DFT results

[rev-vdW-DF2] Si₂H₆(ads) on clean Ta(110), coverage 0.81 per nm², reacted: split into Si2H2 (on Ta) and 4 × H (on Ta), 4 Si-H bonds opened (remark: the same calculation in r2SCAN+rVV10 missed its lab check): reactive adsorption energy relative to the gas-phase molecule (negative = exothermic) = -6.45 eV
[r2SCAN ΔSCF on r2SCAN+rVV10 geometries] amorphous InGaZnO₄ with 6.9 OH groups/nm², Si atom (in H8NSi3; bonded to 3 H and N; one of 2 alike) of reacted trisilylamine (split into H8NSi3 (on O) and H (on Ga)), coverage = 0.86/nm2 (remark: not checked against measurements; one small patch, and a learned potential made the glass; the surface is metastable, as it has a lower form; other products may be lower): Si 2p3/2 binding energy shift relative to Si bonded to 3 H and N in gas-phase SiH₃(NSi₂H₆) = -1.23 eV, initial-state part of the Si 2p3/2 shift (relative to Si bonded to 3 H and N in gaseous SiH3(NSi2H6)) = -0.29 eV, final-state (screening) part of the Si 2p3/2 shift (relative to Si bonded to 3 H and N in gaseous SiH3(NSi2H6)) = -0.94 eV
[r2SCAN-D4//ωB97X-D3(BJ)] gaseous Mn(MeCp), name: (methylcyclopentadienyl)manganese (remark: not checked against measurements): vertical electron affinity = 0.27 eV, adiabatic EA = 0.30 eV, vertical detachment energy (VDE) of the anion = 0.89 eV
[HSE06 on r2SCAN+rVV10 geometries] wurtzite AlN with C replacing N at the 180° domain wall on (10-10), IDB* zigzag inversion boundary, net charge -1 on the defect, defect density on the wall 1 per 185 Å², wall moving as a whole flat front (remark: not checked against measurements; uncorrected for its images' field, which can attract the wall): Eb (wall step through the defect, easier direction) = 5.595 eV, energy barrier for the domain wall to step through the defect in the harder direction = 5.686 eV, overall migration barrier of the domain wall past the defect in the easier direction = 5.977 eV, overall migration barrier of the domain wall past the defect in the harder direction = 5.997 eV